First-principles data

We ran r2SCAN+rVV10+SOC on ZrHfCd₂N₄ in #74 (Imma ordered phase, 46% dissimilar pairs) (remark: doubtful: it includes the strain energy of another functional's geometry) and found that its total energy with respect to the P2/m-ordered phase is 4.982 meV per atom. When ScY₂LaP₄ in #74 (Imma ordered phase, 46% dissimilar pairs) is calculated with PET-OMat-S (machine-learned potential), the total energy with respect to the P2/m-ordered phase is -0.005 meV per atom. When SnCaSrGeSe₄ in #2 is calculated with r2SCAN, the total energy with respect to the P2/m-ordered phase is -25.27 meV per atom. We ran MACE-MPA-0 (machine-learned potential) on InSbSe₄ in #13 (remark: doubtful: it includes the strain energy of another functional's geometry) and found that its total energy with respect to the P2/m-ordered phase is -6.446 meV per atom. When Y₄SiGeTe₂ in #74 (Imma ordered phase, 46% dissimilar pairs) is calculated with r2SCAN, the total energy with respect to the P2/m-ordered phase is 3.188 meV per atom. When PbCdSn2Se4 in Imma is calculated with r2SCAN, the total energy with respect to the P2/m-ordered phase is 0.041 meV per atom. We ran PBEsol on HgSn₂PbSe₄ in #74 (Imma ordered phase, 62% dissimilar pairs) and found that its total energy with respect to the P2/m-ordered phase is 0.437 meV per atom. When W₂ZrNbC₄ in #74 (Imma ordered phase, 46% dissimilar pairs) is calculated with r2SCAN+rVV10+SOC (remark: doubtful: it includes the strain energy of another functional's geometry), the total energy with respect to the P2/m-ordered phase is -0.466 meV per atom. When Mg2ZrTaN4 in Imma (Imma order with 46% unlike pairs) is calculated with HSEsol+SOC (remark: doubtful: it includes the strain energy of another functional's geometry), the total energy with respect to the P2/m-ordered phase is -7.031 meV per atom. We ran PBEsol on PbCdLi₂O₄ in #74 (Imma ordered phase, 46% dissimilar pairs) and found that its total energy with respect to the P2/m-ordered phase is 8.148 meV per atom. When AgCa₂SbS₄ in #65 is calculated with r2SCAN, the total energy with respect to the P2/m-ordered phase is -76.39 meV per atom. When MgCdScN in R3m is calculated with r2SCAN+rVV10 (remark: doubtful: it includes the strain energy of another functional's geometry), the total energy with respect to the P2/m-ordered phase is -167.8 meV per atom. We ran HSE03+SOC on PtZrS₄ in #12 (remark: doubtful: it includes the strain energy of another functional's geometry) and found that its total energy with respect to the P2/m-ordered phase is -29.06 meV per atom. When ZrHfB in #11 (P21/m ordered phase, 64% dissimilar pairs) is calculated with optB88-vdW (remark: doubtful: it includes the strain energy of another functional's geometry), the total energy with respect to the P2/m-ordered phase is 0.924 meV per atom. When Sn₂PbMgTe₄ in #74 (Imma ordered phase, 62% dissimilar pairs) is calculated with r2SCAN, the total energy with respect to the P2/m-ordered phase is 1.354 meV per atom. We ran HSE06 on Pt₂SnZrSe₈ in #1 (remark: doubtful: it includes the strain energy of another functional's geometry) and found that its total energy with respect to the P2/m-ordered phase is -19.20 meV per atom. We ran RPA@r2SCAN on PtTiO₄ in #113 (remark: doubtful: it includes the strain energy of another functional's geometry) and found that its total energy with respect to the P2/m-ordered phase is -3.472 meV per atom. When AuRb₄I₂Cl in #65 is calculated with PBEsol, the total energy with respect to the P2/m-ordered phase is 15.27 meV per atom.